Simulation summary

compound & space group & case & method & remark & result \\
\hline
HfTiAg₂ intermetallic & P4mm & - & HSE06 & - & formation energy 0.0 eV per atom \\
Au₅Ag intermetallic & P6̄2m & - & EAM (force field) & without LO-TO splitting & highest zone-center phonon frequency 139 cm⁻¹ \\
Al₅Ga intermetallic & Cmmm & on the lattice of Al5Si & OFR2 & - & density of states within about 0.2 eV of the Fermi level 0.376 states/eV per atom \\
InGa₅As₆ (indium gallium arsenide) & P31m & - & r2SCAN & - & lowest optical phonon at the zone centre (negative if imaginary) 56.36 cm⁻¹; mean lattice thermal conductivity at 300 K 22.20 W/(m K); lattice thermal conductivity across the c axis at 300 K 21.81 W/(m K); lattice thermal conductivity along the c axis at 300 K 22.97 W/(m K); mean lattice thermal conductivity at 300 K with a single isotope of each element 22.43 W/(m K) \\
Mg3Cd2ZnTe6 & P-4m2 & - & PBEsol & - & hole mass (harmonic mean over directions) 0.296 m_e; shear modulus (Hill average) 13.68 GPa; Young's modulus (Hill average) 36.81 GPa; elastic constant C11 62.44 GPa; elastic constant C12 22.90 GPa \\
PtTiS₂Se₂ & P3m1 & -2% uniaxial strain along [1-100] & rVV10 & - & calculated band gap 0.0 eV \\
barium hexafluorotitanate & R3̄m & -1.2% uniaxial strain along [11-20] & PBEsol & - & mean electronic relative permittivity 2.703; long-wavelength refractive index (mean over directions) 1.644 \\
TeP₂O₆F₂ & P3̄ & +1% biaxial strain in the (0001) plane, other dimensions held & rVV10 & - & lowest optical phonon at the zone centre (negative if imaginary) 58.99 cm⁻¹ \\